Calculated properties

* monoclinic BaCO3, at 4 GPa: HSE06 theoretical lowest direct band-gap energy E_dir 6.594 eV
* Ba2GeS2Se2 [P21/m]: HSE06 theoretical bandgap energy 2.90 eV
* HfPt2Ga [P63/mmc, hexagonal], +1.5% biaxial strain parallel to (11-20): SCAN theoretical bandgap energy 0.00 eV
* SrLa2Se2F4 [I4/mmm, tetragonal]: r2SCAN volume per atom 19.2 Å^3/atom
* Cu6InAl [P-6m2, hexagonal]: PBEsol volume per atom 12.8 Å^3/atom
* CsFeF6 [R-3m, rhombohedral]: WC formation enthalpy -2.29 eV atom⁻¹
* Ta5NbS6 [P-31m, trigonal]: PET-OMat-S (machine-learned potential) volume per atom 15.4 Å^3/atom
* PtCd2 [Cmcm, orthorhombic]: PBEsol volume per atom 17.6 Å^3/atom
* Zr2CO [P4mm]: PBEsol lowest Γ-point phonon frequency excluding acoustic modes (imaginary reported as negative) 68.63 cm-1
* LiTaIrIn [F-43m, cubic]: MVS (remark: doubtful) orientationally averaged effective hole mass (harmonic average) 0.380 m_e
* MgCdInBi [Pmmm, orthorhombic]: HSE06 electronic DOS in a window of about ±0.2 eV centered on the Fermi energy 0.326 states/eV per atom, Fermi-surface average of vF 10.42 10⁵ m/s
* Al5P4Sb [R3m, rhombohedral]: LDA formation enthalpy -0.50 eV atom⁻¹
* Cu2AlBSe4 [I-4, tetragonal], -1.5% strain applied along the [001] axis: HSE06 theoretical bandgap energy 2.60 eV
* RbKAuAs [P21/m, monoclinic]: r2SCAN unit-cell parameter a 6.233 Å, b-axis lattice constant 6.376 Å, unit-cell edge length c 6.563 Å, calculated density 5.268 g/cm3, average nearest-neighbor distance 2.975 Å, angle β between the conventional lattice vectors a and c 106.6 deg
* In2Ga2TeS5 [Cm, monoclinic]: BEEF-vdW orientationally averaged effective hole mass (harmonic average) 0.378 m_e, mixing energy relative to InGaTe3 and InGaS3 in the Cmc21 structure 13.13 meV atom⁻¹
* Ba2AuIn3 [Cm], -3% biaxial strain in the (001) plane: optB86b-vdW theoretical bandgap energy 0.00 eV
* Ag2CdSnTe3Se [Cm, monoclinic]: PBEsol (remark: without LO-TO splitting) highest Γ-point phonon frequency 200 cm-1
* Nb2VC3 [P-3m1, trigonal]: PBEsol bulk resistivity × MFP, basal plane 8.606 10⁻¹⁶ Ω m², (ρλ)_c 8.761 10⁻¹⁶ Ω m², Poisson's ratio (Hill) 0.231, polycrystalline longitudinal sound velocity 9.011 km/s, transverse sound velocity vt of the polycrystalline aggregate 5.332 km/s, θD^el 808.8 K
* Li2CaSi [F-43m, cubic]: WC (remark: doubtful: the gap is so narrow that the bands may be inverted) electron band mass 0.35 m_e
* Ca2BN2H [R-3m, rhombohedral]: PET-MAD-S 1.6 (machine-learned potential) GH 16.75 GPa, Hill-averaged Young's modulus 44.81 GPa, elastic stiffness c11 84.16 GPa, elastic stiffness c12 50.86 GPa, elastic stiffness c13 26.25 GPa, elastic stiffness c33 57.04 GPa
* Ti4Te3Se [C2, monoclinic], cell parameters taken from Hf4Te3Se: r2SCAN (remark: without LO-TO splitting) highest Γ-point phonon frequency 218 cm-1
* V2MoRh [Fm-3m, cubic]: HSE06 Poisson's ratio (Hill) 0.312, polycrystalline longitudinal sound velocity 6.661 km/s, transverse sound velocity vt of the polycrystalline aggregate 3.482 km/s, θD^el 485.7 K
* In3Ga2P2Sb3 [R3m]: LDA formation enthalpy -0.10 eV atom⁻¹
* Hf2CuIn [P4/mmm]: HSE06 B0 115 GPa
* ScAlN2 [P3m1, trigonal], -1% biaxial strain parallel to (11-20): PBEsol on HSE06 bands+SOC μn (directional avg., T = 300 K) 50.79 cm²/Vs, mean mobility of electrons parallel to the strained plane at room temperature 39.25 cm²/Vs, electron mobility perpendicular to the strained plane at room temperature 73.86 cm²/Vs
* CrAu5 [Cmmm, orthorhombic], -2.25% biaxial strain parallel to (001): r2SCAN volume per atom 17.0 Å^3/atom
* V2In [I4/mmm, tetragonal], -1% biaxial strain parallel to (001): PBEsol (remark: without LO-TO splitting) highest Γ-point phonon frequency 301 cm-1
* Si5CGe4 [I-4m2, tetragonal], at 6 GPa: r2SCAN electronic DOS in a window of about ±0.2 eV centered on the Fermi energy 0.033 states/eV per atom
* Ca2BiBr [R-3m, rhombohedral], -1% strain applied along the [0001] axis: r2SCAN total energy per atom referenced to zero strain 0.291 meV atom⁻¹, uniaxial tensile stress (negative in compression) -0.280 GPa
* PtSTe [F-43m]: r2SCAN (remark: without LO-TO splitting) highest Γ-point phonon frequency 320 cm-1
* SrAg2Al3 [P6/mmm, hexagonal]: HSE06 volume per atom 20.4 Å^3/atom
* CdPSeO2 [C2/m, monoclinic]: rVV10 theoretical bandgap energy 1.29 eV